Calculated properties

| Compound | Functional | Remark | Spin moment of Dy [μB] | observed |
|---|---|---|---|---|
| alpha-Dy | LDA | 4f moments left out | 0.00 | ordered moment 9.5 μB (hexagonal, for Dy, neutron diffraction) |